Calculated properties

When BaPtTe₆ (space group P-1) is calculated with HSE, the E_form is -0.56 eV per atom.
We ran HSE on TiSi4C5 (space group P3m1) (remark: doubtful: it includes the strain energy of another functional's geometry) and found that its E_form is -0.24 eV per atom.
We ran GGA-PBEsol on CuHfRh₂ (space group P4/mmm) and found that its E_form is -0.65 eV per atom.
When Cr₃Rb₃S₅Se (space group Cm) is calculated with LDA (remark: doubtful: it includes the strain energy of another functional's geometry), the E_form is -0.99 eV per atom.
When BaZn2Ni (space group R-3m) is calculated with GGA-PBEsol, the E_form is -0.17 eV per atom.
When thortveitite-type Ge₂In₂O₇ is calculated with SevenNet-l3i5 (machine-learned potential), the E_form is -1.63 eV per atom.
When AuCaGa₂Pd (space group I-4m2) is calculated with SCAN (remark: doubtful: it includes the strain energy of another functional's geometry), the E_form is -0.73 eV per atom.
We ran MACE-MPA-0 (machine-learned potential) on HfSi3CGe3 (space group Pmm2) and found that its E_form is 0.10 eV per atom.
When BaFGaSi (space group P4/nmm) is calculated with HSE, the E_form is -1.67 eV per atom.
When titanite-type CaGe2O5 (space group C2/c) is calculated with optB88-vdW (remark: doubtful: it includes the strain energy of another functional's geometry), the E_form is -2.18 eV per atom.
We ran LDA on Cu₂SnTe₃ (space group Imm2) (remark: doubtful: it includes the strain energy of another functional's geometry) and found that its E_form is -0.08 eV per atom. Experiment gives Cu2SnTe3 (phase not stated) a formation enthalpy of -118.7 kJ/mol (298 K, EMF).
We ran MACE-MPA-0 (machine-learned potential) on ZnHg4S4Te (space group I-4) and found that its E_form is -0.25 eV per atom.
We ran SevenNet-l3i5 (machine-learned potential) on Sc3CuAl2 (space group P4/mmm) and found that its E_form is -0.42 eV per atom.
When S₃ScY (space group C2/m) is calculated with HSE06+D3(BJ), the E_form is -2.33 eV per atom.
We ran OFR2 on GePd₂Y₂ (space group Immm) and found that its E_form is -0.89 eV per atom.
When TiHfW2N4 (space group Pmm2) is calculated with GGA-PBEsol, the E_form is -1.05 eV per atom.
We ran SOGGA on chalcopyrite AuInTe₂ and found that its E_form is -0.13 eV per atom.
When BaSrHgAs2 (space group Cmc21) is calculated with MS-B86bl, the E_form is -0.98 eV per atom.
We ran GGA-PBEsol on ordered Sc₀.₈Ga₀.₂N (space group Immm) and found that its E_form is -1.67 eV per atom.
When HITeZr (space group R3m) is calculated with SevenNet-0+D3(BJ) (machine-learned potential), the E_form is -0.96 eV per atom.
When BeO₆Zn₅ (space group P31m) is calculated with GGA-PBEsol, the E_form is -1.67 eV per atom.
When CN₂Nb₃ (space group I4/mmm) is calculated with MS0, the E_form is -0.83 eV per atom.
When AsCHfTi (space group P-6m2) is calculated with PET-OMat-S (machine-learned potential), the E_form is -0.95 eV per atom.
When MgYZn4 (space group P6/mmm) is calculated with MS2, the E_form is -0.30 eV per atom.